We ran HSE on Zr at the Lu position (Zr_Lu) in Ga12Lu4Ni in Im-3m (1 in 8) (remark: doubtful) and found that its substitution energy is 0.4 eV. We ran GGA-PBEsol on Si at the In position (Si_In) (site 1 of 3) in As8B2Ga3In3 in Pm (1 in 6) (remark: doubtful) and found that its substitution energy is 0.6 eV. We ran r²SCAN on In at the Al position (In_Al) in Al2Ir3Ta in P4/mmm (1 in 8) and found that its substitution energy is 2.6 eV. We ran TM on Ga at the Si position (Ga_Si) in As4GeSiZn2 in I-42m (1 in 4) (remark: doubtful: it includes the strain energy of another functional's geometry) and found that its substitution energy is -0.2 eV. When a substitutional Mo impurity (Mo_Cu) in Cu (1 in 27) is calculated with LDA (remark: doubtful: it includes the strain energy of another functional's geometry), the substitution energy is 2.3 eV. We ran r²SCAN on Ni at the Zn position (Ni_Zn) in wurtzite-derived N2SiZn (1 in 8) and found that its substitution energy is 1.5 eV. When Sb at the Sn position (Sb_Sn) in hexagonal Ni3Sn (1 in 6) is calculated with TM (remark: doubtful: it includes the strain energy of another functional's geometry), the substitution energy is 0.1 eV. When Cd at the Sn position (Cd_Sn) (7-fold site) in Co3Sn7 in Im-3m (1 in 28) is calculated with HSE (remark: doubtful), the substitution energy is -0.1 eV. We ran SevenNet-0+D3(BJ) (machine-learned potential) on Sn at the Zr position (Sn_Zr) (site 1 of 3) in SSe5Zr3 in P3m1 (1 in 12) and found that its substitution energy is 3.0 eV. When La substituting for Ba in Ba2SrHf2O7 in I4/mmm (1 in 4) is calculated with GGA-PBEsol, the substitution energy is 0.8 eV. We ran GGA-PBEsol on N at the C position (N_C) (next to 3 Hf and 3 V) in C3Hf2V in P-3m1 (1 in 12) and found that its substitution energy is -1.9 eV. When Cd at the Al position (Cd_Al) in AlBiO3 in P4mm (1 in 8) is calculated with r²SCAN (remark: doubtful), the substitution energy is 6.9 eV. When Sn at the In position (Sn_In) in In2La6NO in Fm-3m (1 in 8) is calculated with GGA-PBEsol (remark: doubtful), the substitution energy is -0.8 eV. We ran AM05 on S at the O position (S_O) in a sheet of NiO2 (1 in 24) (remark: doubtful: it includes the strain energy of another functional's geometry) and found that its substitution energy is 1.0 eV. When Zn at the Fe position (Zn_Fe) in D019 Fe3Sn (1 in 18) is calculated with GGA-PBEsol, the substitution energy is 0.5 eV. We ran HSE on Cu at the Ca position (Cu_Ca) in cubic antiperovskite Ca3GeO in Pm-3m (1 in 21) (remark: doubtful: it includes the strain energy of another functional's geometry) and found that its substitution energy is 2.9 eV. We ran LAK on Li at the W position (Li_W) in tetragonal O3W in P4/nmm (1 in 8) (remark: doubtful: it includes the strain energy of another functional's geometry) and found that its substitution energy is 12.1 eV. We ran HSE on F at the C position (F_C) in CGaV2 MAX phase (1 in 8) and found that its substitution energy is 1.0 eV. When In at the Sn position (In_Sn) in Ir2LaSbSn in Cmme (1 in 6) is calculated with r2SCAN+SOC (remark: doubtful: it includes the strain energy of another functional's geometry), the substitution energy is 0.2 eV. We ran r²SCAN on S at the Se position (S_Se) (site 2 of 2) in NbSe2 in P6_3/mmc (1 in 32) (remark: doubtful: it includes the strain energy of another functional's geometry) and found that its substitution energy is -0.5 eV. We ran GGA-PBEsol on Pb at the In position (Pb_In) (9-fold site) in In3La5O in Fmmm (1 in 12) and found that its substitution energy is -0.4 eV. When Hg substituting for Zn in Y4ZnSe3 in Pm-3m (1 in 4) is calculated with vdW-DF-cx (remark: doubtful: it includes the strain energy of another functional's geometry), the substitution energy is -0.8 eV. We ran MACE-MPA-0 (machine-learned potential) on Sr at the Ca position (Sr_Ca) in CaGePt in P2_13 (1 in 8) and found that its substitution energy is -0.1 eV. When Si at the O position (Si_O) (next to 4 Ca) in Ca2Nb2O7 in Fd-3m (1 in 28) is calculated with r²SCAN, the substitution energy is 10.5 eV. We ran r2SCAN+rVV10 on As at the O position (As_O) (site 3 of 3) in O6Si2Zr in C2/c (1 in 24) and found that its substitution energy is 7.1 eV. When Cl at the S position (Cl_S) in STi in P-6m2 (1 in 27) is calculated with r²SCAN, the substitution energy is 1.4 eV. When Si at the As position (Si_As) (site 2 of 2) in As4In7Sb3 in R3 (1 in 8) is calculated with LDA (remark: doubtful: it includes the strain energy of another functional's geometry), the substitution energy is 1.4 eV. When I at the Cl position (I_Cl) in Br2Cl4Cs2Sn in I4/mmm (1 in 16) is calculated with MACE-MPA-0 (machine-learned potential), the substitution energy is 0.9 eV. When La at the Nb position (La_Nb) in AlCNb2 MAX phase (1 in 16) is calculated with r2SCAN+D3(BJ)+SOC (remark: doubtful: it includes the strain energy of another functional's geometry), the substitution energy is 3.2 eV. When Si at the C position (Si_C) in CNb2 in P-3m1 (1 in 9) is calculated with BEEF-vdW, the substitution energy is 3.0 eV. When Nb at the vanadium position (Nb_V) in MoTa2V3 in R-3m (1 in 12) is calculated with rMS-RPBEl (remark: doubtful: it includes the strain energy of another functional's geometry), the substitution energy is 0.6 eV. We ran MACE-MPA-0 (machine-learned potential) on Sb substituting for Te (site 1 of 5) in Zn7Se2Te5 in Cm (1 in 15) and found that its substitution energy is 1.3 eV.